Computed values

Task: estimate the optB88-vdW//r²SCAN+rVV10 result for the reaction O-H* + MoO2Cl2 → O-MoO2Cl* + HCl at a full inhibitor layer of aniline (bound by aniline + OH* → C6H6N* + H2O; 3.4 per nm²), less one molecule per cell, on amorphous SiO2 with 4.1 OH/nm² (slab cell with a surface area of 1.45 nm²) (remark: not checked against measurements; one patch of a glass that a learned potential made; the slab has a lower form).
Answer: transition-state energy relative to the separated reactants 0.14 eV, activation barrier from the adsorbed state 0.95 eV, energy of the adsorbed products relative to the separated reactants -0.26 eV and energy of the separated products relative to the separated reactants 0.02 eV

Q: What does ωB97M-V//r²SCAN+rVV10 give for the reaction O-H* + MoO2Cl2 → O-MoO2Cl* + HCl at a full inhibitor layer of 1,2,4-triazole (bound by triazole + OH* → C2H2N3* + H2O; 2.7 per nm²), less one molecule per cell, on amorphous Al2O3 with 7.2 OH/nm² (slab cell with a surface area of 1.11 nm²) (remark: not checked against measurements; one patch of a glass that a learned potential made; the slab has a lower form)?
A: The transition-state energy relative to the separated reactants is -0.66 eV, the activation barrier from the adsorbed state is 0.77 eV and the energy of the separated products relative to the separated reactants is -0.78 eV.

Q: What does r²SCAN+rVV10 give for the reaction Ru(tmm)(CO)3 → Ru(tmm)(CO)2* + CO (Ru(tmm)(CO)3 = tricarbonyl(trimethylenemethane)ruthenium) at a full inhibitor layer of acetylacetone (enol) (bound by Hacac + OH* → C5H7O2* + H2O; 3.3 per nm²), less one molecule per cell, on amorphous HfO2 with 6.7 OH/nm² (slab cell with a surface area of 1.19 nm²) (remark: not checked against measurements; from a constrained structure, not a true saddle; one patch of a glass that a learned potential made)?
A: The transition-state energy relative to the separated reactants is 1.73 eV, the activation barrier from the adsorbed state is 2.25 eV and the ΔETS, inhibited minus uninhibited surface, each at its best site is 1.02 eV.

Task: estimate the rev-vdW-DF2//r²SCAN+rVV10 result for the reaction [C4H10N]* + Ru(tmm)(CO)3 → [C4H10N]Ru(tmm)(CO)2* + CO (Ru(tmm)(CO)3 = tricarbonyl(trimethylenemethane)ruthenium) at a full inhibitor layer of butylamine (bound by BuNH2 → C4H10N* + ½ H2; 5.6 per nm²) on pristine TiN(100) (slab cell with a surface area of 1.78 nm²) (remark: not checked against measurements; from a constrained structure, not a true saddle).
Answer: transition-state energy relative to the separated reactants 3.80 eV

Task: estimate the r²SCAN+rVV10 result for the reaction Hf(NEtMe)4 → C12H31HfN4* + H* (by C-H scission; Hf(NEtMe)4 = tetrakis(ethylmethylamido)hafnium) at a full inhibitor layer of 3-hexyne (bound by hexyne → C6H9* + ½ H2; 3.2 per nm²), less one molecule per cell, on bare Ru(0001) (1.57 nm² cell) (remark: not checked against measurements; an unconfirmed saddle).
Answer: transition-state energy relative to the separated reactants 0.23 eV, activation barrier from the adsorbed state 0.99 eV and ΔETS, inhibited minus uninhibited surface, each at its best site 3.69 eV

Task: estimate the optB88-vdW//r²SCAN+rVV10 result for the reaction MoCl5 → MoCl4* + Cl* at a full inhibitor layer of benzotriazole (bound by benzotriazole → C6H5N3*; 2.0 per nm²), less one molecule per cell, on clean (110) surface of tungsten (slab cell with a surface area of 1.48 nm²) (remark: not checked against measurements).
Answer: transition-state energy relative to the separated reactants -5.92 eV, activation barrier from the adsorbed state 0.21 eV, ΔETS, inhibited minus uninhibited surface, each at its best site 0.07 eV and energy of the adsorbed products relative to the separated reactants -6.02 eV

Q: What does HSE06-D3(BJ)//r²SCAN+rVV10 give for the reaction N-H* + HfCp(NMe2)3 → N-Hf(C5H5)(NMe2)2* + HNMe2 (HfCp(NMe2)3 = (cyclopentadienyl)tris(dimethylamido)hafnium) at a full inhibitor layer of butyltrihydroxysilane (bound by Si(nBu)(OH)3 + NH2* → SiC4H11O3* + NH3; 3.4 per nm²), less one molecule per cell, on a-Si3N4 slab terminated by NH2 (4.3 nm⁻²) and NH (4.3 nm⁻²) (slab cell with a surface area of 1.16 nm²) (remark: not checked against measurements; an unconfirmed saddle; its edge-sharing tetrahedra may be unusually reactive; one patch of a glass that a learned potential made; the reference layer relaxed to a lower form; the slab has a lower form)?
A: The transition-state energy relative to the separated reactants is 1.14 eV, the activation barrier from the adsorbed state is 2.30 eV and the ΔETS, inhibited minus uninhibited surface, each at its best site is 1.73 eV.

Q: What does optB88-vdW//r²SCAN+rVV10 give for the reaction Mo(NtBu)2(NMe2)2 → Mo(NtBu)2(NMe2)* + NMe2* (Mo(NtBu)2(NMe2)2 = bis(tert-butylimido)bis(dimethylamido)molybdenum) at a full inhibitor layer of butanethiol (bound by BuSH → C4H9S* + ½ H2; 5.9 per nm²) on bare Mo(110) (1.54 nm² cell) (remark: not checked against measurements; a surface atom is drawn up, over an unknown barrier; its electronic state is in doubt; the top may be a constrained point on the way into the layer)?
A: The transition-state energy relative to the separated reactants is 6.99 eV and the ΔETS, inhibited minus uninhibited surface, each at its best site is 11.01 eV.

Task: estimate the optB88-vdW//r²SCAN+rVV10 result for the reaction [C2H5O]* + Hf(NEtMe)4 → NEtMe* + [C2H5O]Hf(NEtMe)3 (Hf(NEtMe)4 = tetrakis(ethylmethylamido)hafnium) at a full inhibitor layer of ethanol (bound by EtOH → C2H5O* + ½ H2; 4.7 per nm²) on clean (111) surface of copper (slab cell with a surface area of 1.48 nm²) (remark: not checked against measurements; from a constrained structure, not a true saddle).
Answer: transition-state energy relative to the separated reactants -0.05 eV and activation barrier from the adsorbed state 0.92 eV